Q: What does r2SCAN+rVV10 give for triclinic PtAuCl4 [P-1]?
A: The first-neighbor distance r(Pt–Cl) is 2.30 Å and the first-neighbor distance r(Au–Cl) is 2.45 Å.

Task: estimate the r2SCAN+rVV10 result for triclinic C14H17ClN2O3 [P-1].
Answer: number of electrons in occupied 2p states per N atom 3.1, centre of gravity of the occupied N 2p states with respect to the top of the valence band -5.59 eV, number of electrons in occupied 3p states per Cl atom 5.1 and centre of gravity of the occupied Cl 3p states with respect to the top of the valence band -3.00 eV

Q: What does DFT (r2SCAN) give for orthorhombic Rh2GaAl [Pmma]?
A: The number of electrons in occupied 4d states per Rh atom is 8.5, the E_F-referenced center of mass of the occupied Rh 4d partial DOS is -3.50 eV, the number of electrons in occupied 4s states per Ga atom is 1.0, the E_F-referenced center of mass of the occupied Ga 4s partial DOS is -8.50 eV, the number of electrons in occupied 4p states per Ga atom is 2.1 and the E_F-referenced center of mass of the occupied Ga 4p partial DOS is -5.02 eV.

Q: What does DFT (r2SCAN) give for YPtSi [I41md]?
A: The intraband plasma frequency is 4.37 eV, the rms electron group velocity at E_F is 5.34 ×10⁵ m/s, the resistivity–mean free path product (ρλ) is 14.0 ×10⁻¹⁶ Ω m², the min. plasma freq. is 3.99 eV, the highest plasma frequency ω_p in any direction is 4.55 eV and the ρ_0λ along the best axis is 12.5 ×10⁻¹⁶ Ω m².

Q: What does DFT (r2SCAN) give for orthorhombic YRh2Pt3 [Cmmm]?
A: The width of the hyperbolic frequency range is 0.00 eV and the average interband contribution to Im(ε) in the 800–2500 nm range is 60.

Task: estimate the DFT (r2SCAN) result for orthorhombic Sc6Ir5Ge [Immm].
Answer: ΔH_f -1.02 eV/atom

Task: estimate the r2SCAN+rVV10 result for orthorhombic Rb5BiO4F2 [Amm2].
Answer: distance to the convex hull 48 meV/atom, cohesive energy 3.55 eV/atom, theoretical density 4.45 g/cm³ and formation energy per atom including spin-orbit coupling -1.862 eV/atom

Q: What does DFT (r2SCAN) give for hexagonal SrZnSi [P-6m2]?
A: The Zn NQCC (absolute value) is 29.0 MHz, the highest NQR transition frequency for Zn is 8.71 MHz, the principal component of the electric field gradient at the silicon site is -0.15 ×10²¹ V/m² and the asymmetry parameter of the electric field gradient at Si is 0.00.